DFT results

| Compound | Case | Theory | Remark | Result |
|---|---|---|---|---|
| LiF(100) | ligand transfer F* + Htfac → tfac* + HF (tfac = trifluoroacetylacetonate), which hands tfac to a top Li atom (originally bonded to 5 F), 1.18 nm² cell | RPBE//r²SCAN+rVV10 | r2SCAN+rVV10 missed its lab check on barriers; a higher saddle may lie on the way; a lower path may exist; the barrier may be largely the molecule's release from another site; the saddle may be that of another motion | E_a from the adsorbed state 1.50 eV; saddle-point energy relative to the separated reactants 1.95 eV; E_a,rev (from the adsorbed products) 0.20 eV |
| dissociative attachment of a free electron to PH2(NiPr2) (gas phase, products PH(NiPr2)⁻ and H) | - | ωB97M-V//ωB97X-D3(BJ) | not checked against measurements | 0 K thermochemical limit for the reaction 2.39 eV |
| bare Au(111) surface | Al atom (in C2H6Al; bonded to 2 C, and to 2 Au of the surface) of the adsorbed product of the step AlMe3 → AlMe2* + Me*, adsorbed at an areal density of 0.86/nm² | r²SCAN+rVV10 | the real surface's full reconstruction is left out; the product may have lower forms | bond length d(Al-C) 1.96 angstrom; distance from Al to the nearest surface Au atom 2.58 angstrom; longest adsorbate–surface Al–Au bond 2.60 angstrom; height above the topmost non-hydrogen atom of the adsorbate-free surface 2.2 angstrom |
| aqueous reaction Si(CH3)2F-OSiH3 + H2O (Si–O cleavage, low-k organosilicate cluster model) | 3 additional explicit water molecules, pure water, associative mechanism | r²SCAN-D4/SMD//B3LYP-D4 | this method missed its lab check; no saddle was found, so a constrained structure stands in for it; in ωB97M-V/SMD it lies below a neighboring minimum, so is no barrier from that side | Gibbs free energy of the first transition state (Si-O bond formation) relative to the separated reactants at 25 °C 83.2 kJ mol⁻¹ |